Calculated properties

diffusion of the Al vacancy along the Σ5 (310)[001] symmetric tilt grain boundary in CsCl-type RuAl by r²SCAN (remark: not checked against measurements) => [001] migration barrier 0.45 eV, [13̄0] migration barrier 2.74 eV
C15 NaAu₂, at the r2SCAN equilibrium geometry by r2SCAN+SOC + Boltzmann transport with a constant mean free path (remark: the same calculation in r2SCAN missed its lab check) => ordinary Hall coefficient R0 in the weak-field limit at 295 K (negative for electron-like carriers) -1.66 ×10⁻¹⁰ m³/C
clean NiSi(010) (Pnma setting, b the shortest axis), surface Ni atom (bonded to 4 Si, and to Cl of the adsorbate; 0.2 Å above the adsorbate-free surface's top heavy atom) beside intact adsorbed TiCl4, surface concentration Γ = 0.89 nm⁻² by r2SCAN ΔSCF on r2SCAN+rVV10 geometries (remark: its lab check passed, but had no case like this; the thin slab distorts; the surface is metastable, as it has a lower form; may be in another magnetic state; its calibration, in a metal, may not carry over; at best metastable, as a reacted form is lower) => Ni 2p3/2 binding energy (referenced to the Fermi level, calibrated to one measured line) 853.01 eV
regular Si-Si bond with added 2 F near the interface of SiO2 on Si(001) (model 3), located in Si, interface 1 at a distance of 1.6 Å by HSE06 (remark: one site in one model) => net magnetic moment (spin only) in charge state 0 0.00 Bohr magnetons
parallel bilayer of MoSi2N4 midway between AbBcBbA BcCaCcB and AbBcBbA CaAbAaC stacking, site order bottom to top, uppercase = anion, symmetric double-gate doping, Tel = 300 K, fixed ions by rev-vdW-DF2 (remark: not checked against measurements) => electronic free energy relative to AbBcBbA BcCaCcB stacking with 3×10¹³ electrons per cm² 11.40 meV per unit cell
O vacancy in a stack of amorphous ZrO₂ sandwiched between TiN(001) electrodes, mixed Ti/Zr site (1 Ti, 3 Zr), 2.0 Å from the electrode's outermost plane at interface 1, 8.6×10¹³ cm⁻² by HSE06 (remark: one site in one model) => defect-induced gain in Bader electrons of the electrode 0.94
dissociative attachment of a free electron to MoOCl(NH₂) (gas phase, products MoO(NH₂)⁻ and Cl) by r2SCAN-D4//ωB97X-D3(BJ) (remark: not checked against measurements; a ground state's spin is unsure) => thermochemical reaction threshold ΔE(0 K) 3.80 eV
the gas-phase dissociative electron attachment e⁻ + PFCl → PF + Cl⁻ by ωB97M-V//ωB97X-D3(BJ) (remark: not checked against measurements) => thermochemical reaction threshold ΔE(0 K) 0.01 eV
alpha-Al₂O₃ in R3̄c, C_{O}-Hᵢ associate, charge 0, spin 1/2, about C1 symmetry, nucleus: O with 4 Al at 1.84 to 2.04 Å, 2.59 Å from the atom with the most spin by HSE06 => isotropic ¹⁷O hyperfine constant A_iso -24.1 MHz, ¹⁷O anisotropic hfi parameter (A∥ − a)/2 -6.97 MHz, electric quadrupole interaction constant eQV_zz/h of O-17 2.15 MHz, asymmetry parameter η 0.46, atomic spin population (Voronoi partitioning) 0.041 electrons, spin-up minus spin-down s occupation in the atom's PAW sphere 0.003 electrons
vacancy-compensated Sc-doped Pca2₁ Hf₀.₅Zr₀.₅O₂, Sc on 12.5% of cation sites and vacancies on 3.12% of O sites, (111) film, 0% biaxial strain, Hf₁₄Zr₁₄Sc₄O₆₂ SQS cell, single domain, axis 1 = long axis, axis 3 ∥ P (fluorite reference) by PBEsol (remark: not checked against measurements) => stiffness coefficient C11 315 GPa, stiffness coefficient C22 379 GPa, stiffness coefficient C33 389 GPa, stiffness coefficient C23 129 GPa, stiffness coefficient C13 103 GPa, stiffness coefficient C12 135 GPa
Cr at the Σ7 (21-30)[0001] symmetric tilt grain boundary in hcp Ru, substituting on the most open Ru site, one solute atom per 0.61 nm² by r²SCAN (remark: this method missed its lab check) => impurity segregation energy with respect to the substitutional position in bulk Ru (negative = attractive) -0.44 eV
ZrO₂:Si (6.25 cat%) in the monoclinic P21/c phase, lattice-matched to the polar phase's (111) plane under -1% biaxial strain, own minimum-energy orientation, cation disorder from a single Zr₃₀Si₂O₆₄ SQS by r2SCAN+rVV10 (remark: not checked against measurements; the monoclinic phase is strongly distorted) => average ion-clamped dielectric constant ε∞ 4.77
breakup of surface-bound TiNF into an adsorbed TiN fragment and one fluorine adatom on the nitrogen/titanium-terminated (100) face of TiN by rev-vdW-DF2 => length of the breaking Ti-F bond in the transition state 3.40 Å, imaginary frequency of the transition state (magnitude, rigid slab) 147 cm-1, net Bader charge on the adsorbate in the activated complex -0.84 e, ΔZPE‡ (forward) -0.01 eV
CaF₂ in Fm3̄m, In_{Ca} defect, at the chemical-potential limit giving the lowest formation energy, Δμ(In) = 0 eV, Δμ(Ca) = -5.21 eV (elemental references) by r2SCAN with HSE06 band edges (remark: the defect may not keep this charge in a larger cell; an unsure finite-size correction; not checked against measurements) => formation energy E_f of the defect with charge -4 for a Fermi level at the top of the valence band 34.94 eV
diamond cubic Si, Al_{Si}-Ga_{Si} associate, charge -1, spin 1/2, about C3v symmetry, nucleus: Si with 4 Si at 2.35 to 2.36 Å, 3.71 Å from the atom with the most spin, mean of 3 alike by HSE06 (remark: the isotropic part lacks core polarization) => isotropic hyperfine interaction with the ²⁹Si nucleus -20.6 MHz, anisotropic ²⁹Si hyperfine constant b (A∥ = a + 2b) -4.01 MHz
amorphous In₂O₃ with one O atom replaced by N, site: O, original bonds: In 2.15/2.17/2.20/2.33 Å, Fermi level: CBM, reference states: ½N₂ and ½O₂ by HISS (remark: a learned potential made the glass; not checked against measurements, and a related check on crystals missed; a single hole may be bound too weakly; one site in one model) => E_f (q = 0) 4.68 eV
amorphous In-Ga-Zn oxide (In:Ga:Zn = 3:1:2), Zn atom (neighbours O at 1.99, 2.05, 2.05 and 2.14 Å; H at 1.82 Å; nearest metal In at 2.74 Å; 1.82 Å from the defect) at interstitial H (charge -1; as H on metal; nearest metals Zn at 1.8 Å, In at 1.9 Å, In at 2.8 Å, Zn at 3.1 Å and Ga at 3.3 Å) by r2SCAN ΔSCF (remark: not checked against measurements; a learned potential made the glass; usually not the lowest form at this charge; without the cell's charged background, about 0.2 eV higher per unit of positive charge) => Zn 2p core-level binding energy shift relative to the Zn average in the defect-free film -0.13 eV
transition state of the gas-phase reaction Hf(N(CH3)2)4 + cyclo[NHSiH2NHSiH2] → Hf(cyclo[NSiH2NHSiH2])(N(CH3)2)3 + HN(CH3)2, singlet path; second reactant: a molecular model of a silazane ring of two Si; surface modeled: silicon nitride by ωB97X-D3(BJ) => forming H–N bond length 1.40 Å, MBO of the forming H–N bond 0.33
wurtzite AlN with Zn on 12.5% of the cation sites and compensating vacancies on 4.17% of the N sites, cell and ions relaxed to zero stress, one Al₄₂Zn₆N₄₆ SQS cell, single ferroelectric domain by r2SCAN+rVV10 => clamped-ion contribution to the piezoelectric constant e33 -0.41 C m⁻², ionic contribution to the piezoelectric coefficient e33 1.86 C m⁻², clamped-ion elastic constant C33 435 GPa
gaseous SiI(NMe2)3, name: tris(dimethylamino)iodosilane by ωB97M-V without VV10//ωB97X-D3(BJ) (remark: not checked against measurements) => mean static electronic polarizability ⟨α⟩ 23.8 Å^3
dissociation of adsorbed CHCHCHCHCHCH into adsorbed CHCHCHCHCHC and H on Co(0001) by harmonic transition-state theory on rev-vdW-DF2 (remark: this method missed its lab check on barriers) => log10 of the forward rate constant in s⁻¹ at 200 °C 9.4, log10 of the forward rate constant in s⁻¹ at 300 °C 10.1, log10 of the forward rate constant in s⁻¹ at 400 °C 10.6, log10 of the reverse rate constant in s⁻¹ at 300 °C, per site at unit coverages 9.1
the aqueous half-reaction [AsO(OH)3] + 2 H⁺ + 2 e⁻ ⇌ [As(OH)3] + H2O by r2SCAN-D4/SMD//B3LYP-D4 with no outer waters (remark: the same calculation in ωB97M-V/SMD missed its lab check; the method's mean absolute error on like measurements is 0.26 V) => E°_red (vs. SHE) 0.55 V
gas-phase reaction Hf(CH3O)3Cp + SiH3NHSiH3 → Hf(N(SiH3)2)(CH3O)2Cp + CH3OH, second reactant: a molecular model of an imide bridge; surface modeled: silicon nitride by transition-state theory with Eckart tunneling on r2SCAN-D4//ωB97X-D3(BJ) (remark: not checked against measurements) => common logarithm of the high-pressure limiting rate coefficient in cm³ molecule⁻¹ s⁻¹ at 100 °C -20.2, common logarithm of the high-pressure limiting rate coefficient in cm³ molecule⁻¹ s⁻¹ at 200 °C -19.5, common logarithm of the high-pressure limiting rate coefficient in cm³ molecule⁻¹ s⁻¹ at 300 °C -19.0, common logarithm of the high-pressure limiting rate coefficient in cm³ molecule⁻¹ s⁻¹ at 400 °C -18.6
glassy HfF₄, reaction Hf* + 4 F* + 2 Ga(NMe2)3(g) → Hf vacancy + HfF2(NMe2)2(g) + 2 GaF(NMe2)2(g) at a top Hf atom (originally bonded to 6 F), lateral cell area of 1.39 nm² by rev-vdW-DF2//r2SCAN+rVV10 (remark: r2SCAN+rVV10 missed its lab check on which materials etch; one site of one small amorphous model) => overall reaction energy, normalized per atom removed 3.00 eV